At the r2SCAN+D3(BJ) level, the (100) surface of dipotassium cyanamide (K2CN2) (C2/m) (5.4 Å film) shows an ionization potential (IP) of 2.66 eV. According to HISS, MgAg2GeS4(100) (I-4) (14.1 Å film) has an ionization potential (IP) of 7.16 eV. According to r2SCAN+D3(BJ), a 2D sheet of InSbS (C2/m) (2 layers) has an ionization potential (IP) of 5.46 eV. According to HSE, a neutral sodium monovacancy in a sheet of disodium hexachloropalladate (Na2PdCl6) (36-atom cell) (remark: doubtful) has an ionization potential (IP) of 8.46 eV. According to HSE, SrCrMn2F8(100) (Cmmm) (10.5 Å film) (remark: not the ground state) has an ionization potential (IP) of 5.03 eV. According to DFT-LDA, LiVF6(100) (C2/m) (11.3 Å film) has an ionization potential (IP) of 10.00 eV. At the GGA-PBEsol level, a neutral Te vacancy (next to 3 Hf) in a sheet of Hf2PtSe4Te2 (27-atom cell) (remark: doubtful) shows an ionization potential (IP) of 5.02 eV. At the GGA-PBEsol level, a neutral sulfur monovacancy (site 2 of 3) in a sheet of Hf2PtS3Se3 (27-atom cell) shows an ionization potential (IP) of 5.55 eV. At the rVV10 level, a 2D sheet of ScSeCl (Pmmn) (1 layer) shows an ionization potential (IP) of 6.14 eV. At the DFT-LDA level, In3Al2As4Sb(100) (Imm2) (8.5 Å film) shows an ionization potential (IP) of 5.10 eV. According to GGA-PBEsol, a 2D sheet of zirconium(II) iodide (ZrI2) has an ionization potential (IP) of 4.11 eV. At the HSEsol level, Ca2MgO3(001) (Immm) (14.6 Å film) shows an ionization potential (IP) of 4.16 eV. At the DFT-LDA level, a 2D sheet of YGaI4 (C2/m) (1 layer) shows an ionization potential (IP) of 5.62 eV. According to HSE, a (111)-cut slab of Cs2ThI6 (about 14 Å thick (on the ordered crystal's own axes)) has an ionization potential (IP) of 6.49 eV. According to r²SCAN, Cd2Zn3Se2Te3(010) (Cm) (8.6 Å film) has an ionization potential (IP) of 5.68 eV. According to GGA-PBEsol, the (010) surface of HgZn2SSe2 (Cm) (6.0 Å film) has an ionization potential (IP) of 5.63 eV.